Calculated properties

Compound	Symmetry	Case	Method	Remark	Enthalpy of formation [eV/atom]
Nb7C2N5	Immm	Immm order with 43% unlike pairs	MACE-MPA-0 (machine-learned potential)	-	-0.81
Bi$_{2}$SbTe$_{4}$	Imma, orthorhombic	-	optB86b-vdW	doubtful: it includes the strain energy of another functional's geometry	-0.12
NbSn2S6	R-3	-	r2SCAN	doubtful: it includes the strain energy of another functional's geometry	-0.68
Al$_{5}$Sb$_{4}$As	R$\bar{3}$m, rhombohedral	-	PET-OMAD-S (machine-learned potential)	-	-0.02
cadmium tin magnesium oxide CdSnMg$_{2}$O$_{4}$	Pmm2, orthorhombic	-	LDA	doubtful: it includes the strain energy of another functional's geometry	-1.82
Fe2Cu3Ge	P63/mmc	-	MS2	-	0.12
CrV$_{2}$CN$_{2}$	I4/mmm, tetragonal	-	r2SCAN	not the ground state; doubtful	-0.81
intermetallic Sn$_{2}$LaPt	Cmcm, orthorhombic	-	PET-MAD-S 1.6 (machine-learned potential)	-	-0.85
Li$_{3}$AsS$_{3}$Te	R3m, rhombohedral	-	LDA	doubtful: it includes the strain energy of another functional's geometry	-0.71
intermetallic CrMnPd$_{6}$	P4/mmm, tetragonal	-	GAM	doubtful: it includes the strain energy of another functional's geometry	-0.14
BaAuZn2Si	I4mm	-	MACE-MPA-0 (machine-learned potential)	-	-0.41
barium strontium titanium sulfide BaSrTiS$_{4}$	P2$_{1}$/m, monoclinic	-	PBEsol	-	-1.84
Ca$_{5}$B$_{3}$O$_{9}$F	Cm, monoclinic	-	PBEsol	-	-3.08
In2Al3P4Sb	Imm2	-	PET-OMat-S (machine-learned potential)	-	-0.36
WCrSi$_{3}$C$_{5}$	P3m1, trigonal	-	r2SCAN	-	0.09
intermetallic Y$_{2}$AuZn	Fm$\bar{3}$m, cubic	-	PET-MAD-S 1.6 (machine-learned potential)	-	-0.67